Calculated properties

| crystal | symmetry | functional | computed energy band gap [eV] | lab value |
|---|---|---|---|---|
| La2NiSnO6 | P21/c | r²SCAN | 2.7 | - |
| Ba₃Ga(BO₃)₃ | No. 148 | HSE06 | 5.9 | - |
| Li₂MgZrO₄ | No. 119 | HSE06 | 4.7 | - |
| ScInS₃ | No. 36 | HSE06+D3 | 2.6 | - |
| defect chalcopyrite cadmium indium telluride | - | HSEsol | 1.6 | band gap 1.15 eV (293 K, indirect, unpolarized, optical absorption) |
| SrMg₄Au | No. 51 | HSE06 | 0.0 | - |
| Mg₄TeSe₃ | No. 160 | HSE06 | 2.5 | - |
| ZrOS | P213 | HSE06 | 3.5 | - |
| Ba₂CaP₂ | No. 72 | HSE06 | 1.1 | - |
| RbNaS | P4/nmm | HSE06 | 3.5 | - |
| Ca2MoO4 | Pbca | HSE06 | 1.7 | - |
| Cu₂MgSnTe₄ | No. 121 | HSE06 | 0.9 | - |
| Gd₃(BO₃)S₃ | No. 2 | r²SCAN | 1.8 | - |
| corundum-type Mg₄Nb₂O₉ | - | HSE06 | 5.3 | - |
| Na₂InCl₅ | No. 63 | r2SCAN+rVV10 | 3.5 | - |
| wurtzite magnesium telluride | - | HSE06 | 3.3 | band gap 3.49 eV (β, wurtzite, direct) |